Computed values

An isolated sheet of OsLi2Cl6 in R-3 (layer count 2) was studied in HSE06 hybrid DFT (remark: doubtful), where its CBM depth below vacuum equals 5.79 eV.
Zn4Pd3AgBa2 in C222 was studied in r2SCAN meta-GGA (remark: doubtful: the cell and its end members may not have kept one structure), where its mixing energy relative to BaAg2Zn2 and BaPd2Zn2 in the I4/mmm structure equals 8.542 meV atom⁻¹.
Within r2SCAN meta-GGA, the (11-20) surface of Cu3Sr in R-3m (6.2 Å slab) is found to have an average nearest-neighbor distance ⟨d_NN⟩ of 2.542 Å, a film thickness t from the outermost nuclear positions of 4.411 Å and a minimum interatomic distance of 2.379 Å.
Ga_{Ni} in shandite (Pb2Ni3S2) (substituted fraction x = 1/12) was studied in r²SCAN+rVV10 (remark: doubtful), where its substitutional energy equals 1.23 eV.
Within HSE06 hybrid DFT, the (110) surface of YK2O6I in Fm-3m (11.6 Å slab) is found to have an ionization potential (IP) of 6.51 eV.
Ca2Pt3Cu in R-3m was studied in HSE06 hybrid DFT, where its calculated band-gap energy equals 0.00 eV.
The (110) surface of GeSi2 in I41/amd (12.4 Å film, hydrogen-capped) was studied in HSE12s, where its CBM depth below vacuum equals 3.58 eV.
Hg_{Au} in Ag3Au in I4/mmm (substituted fraction x = 1/8) was studied in AM05 (remark: doubtful: it includes the strain energy of another functional's geometry), where its substitutional energy equals 0.04 eV.
An isolated sheet of SnSSe in C2/m (layer count 2) was studied in rVV10, where its ionization potential (IP) equals 6.26 eV.
Within r²SCAN+D3(BJ)-ATM, Au_{Pd} in PdCs2Sb2 in C2/c (substituted fraction x = 1/6) is found to have a net spin magnetic moment per cell of 0.917 μ_B and a largest single-site spin moment (m_max) of 0.064 μ_B.
Neutral In_{As} (next to 3 Ga and 1 In) in Ga3InN2As2 in Pm (relative to the pure elements, supercell of 32 atoms) was studied in DFT (PBEsol), where its defect formation energy equals 1.82 eV.
Within DFT (PBEsol), ZrSc5Sb6 in C2/m is found to have a Debye temperature Θ_D from the average sound velocity of 296.8 K.
Within HISS, the (110) surface of Sc5Co4Cu in P4/mmm (4.3 Å film) is found to have a near-Fermi-level density of states (DOS, window half-width ≈ 0.2 eV) of 0.574 states/eV per atom.
IrCoSb2O8 in P-1 was studied in PET-OMat-S (machine-learned potential), where its shear modulus (VRH average) equals 70.75 GPa, its Young's modulus E in the Hill approximation equals 169.2 GPa, its frequency of the highest optical mode at Γ in the computed cell equals 762.9 cm^-1, its Poisson's ratio from the Hill-averaged bulk and shear moduli equals 0.196, its polycrystalline longitudinal elastic wave velocity v_l equals 5.056 km s⁻¹ and its isotropic aggregate V_S equals 3.109 km s⁻¹.
Cd_{Au} in InAu2Lu2 in P4/mbm (substituted fraction x = 1/12) was studied in rMS-RPBEl, where its near-Fermi-level density of states (DOS, window half-width ≈ 0.4 eV) equals 0.515 states/eV per atom.
Cd_{In} in InZnPd2 in P4/mmm (substituted fraction x = 1/8) was studied in DFT (PBEsol), where its near-Fermi-level density of states (DOS, window half-width ≈ 0.4 eV) equals 0.372 states/eV per atom.